Calculated properties

HfZrO4 (space group Pc), Au replacing Hf, polar orthorhombic phase, Hf and Zr in alternate (001) planes, charge -1, atom: O with 1 Au at 2.00 Å, 1 Hf at 2.14 Å and 1 Zr at 2.18 Å, 2.0 Å from the defect by r²SCAN ΔSCF (remark: such values missed their lab check) -> O 1s core-level shift relative to the same site in the perfect crystal 0.10 eV, O 1s core-level binding energy shift relative to the average over O sites in the perfect crystal -0.12 eV, initial-state component of the oxygen 1s XPS chemical shift, referenced to the same crystallographic site in the defect-free host 0.55 eV, screening contribution to the O 1s binding-energy shift with respect to the corresponding site in the pristine crystal -0.45 eV
gaseous Si(CH2tBu)F3⁻, doublet, anion of: trifluoro(neopentyl)silane by ωB97X-D3(BJ) (remark: the ion is at best metastable) -> largest F–Si–F bond angle 163 degrees